Calculated properties

When the band of the torsion of OH bonded to Si (mixed with the bend of OH bonded to two Hf; one mode per cell) at the reacting site after the step Hf-O-H* + HfCl4 → Hf-O-HfCl3* + HCl (earlier: HfCl4 binds at O-H and loses Cl as HCl, then H2O replaces the grafted group's Cl with OH, releasing HCl (three times)) on Q³ α-cristobalite SiO2(101) surface (4.9 SiOH nm⁻²) (in-plane cell area of 1.6 nm²) is calculated with r2SCAN+rVV10 (remark: not checked against measurements; the product may have lower forms; less sure, as it couples to atoms that were held), the infrared intensity (per cell, field normal to the surface) is 0.7 km/mol.
We ran r2SCAN+rVV10 on the band of the umbrella of SiH3 bonded to Si (one mode per cell) at the reacting site after the step Si2H6(g) → Si2H5* + H* (at two bonded surface atoms (bare Ge and bare Ge)) on otherwise H-covered Si(110) (1.3 nm² cell) (remark: not checked against measurements; this method's intensities are noisy on Si and Ge, and weak ones by twofold or more; the product may have lower forms) and found that its infrared intensity (per cell, field normal to the surface) is 32 km/mol.
When the band of the symmetric Si-C stretch of CH3 bonded to Si (one mode per cell) at the reacting site after the step SiMe3(NMe2) → SiMe3* + NMe2* on bare (-111) surface of monoclinic HfO2 (in-plane cell area of 1.3 nm²) is calculated with rev-vdW-DF2 (remark: not checked against measurements; the product may have lower forms), the infrared intensity (per cell, field normal to the surface) is 0.2 km/mol.
When the band of the C-H stretch of CH3 bonded to N (mixed with the antisymmetric C-H stretch of CH3 bonded to N; the 2nd highest in wavenumber of 3 such; one mode per cell) at the reacting site after the step N-H* + Hf(NMe2)4 → N-Hf(NMe2)3* + HNMe2 on AlN(10-10) with 1 ML NH2 atop surface Al and 1 ML H atop surface N (one per site) (in-plane cell area of 0.9 nm²) is calculated with PBEsol (remark: not checked against measurements; the product may have lower forms; rough, from few k-points), the infrared intensity (per cell, summed over both in-plane directions) is 27 km/mol.